DFT results

We ran r²SCAN on Y<sub>2</sub>Ta<sub>2</sub>C<sub>3</sub> [C2/m, #12] and found that its Im ε<sub>inter</sub> at ħω = 3 eV is 9.2 and its Im ε<sub>inter</sub> at ħω = 5 eV is 7.5.
When FePd<sub>12</sub>Sn<sub>3</sub> [P4/mmm, #123] is calculated with r²SCAN, the magnitude of the Fe spin magnetic moment with spin-orbit coupling is 3.63 μ_B and the net μ<sub>spin</sub> (SOC) is 4.79 μB per formula unit.